First-principles data

- AuZn₅ [P6̄2m]: DFT-PBEsol temperature coefficient of the phonon-limited resistivity at room temperature 0.35 % per K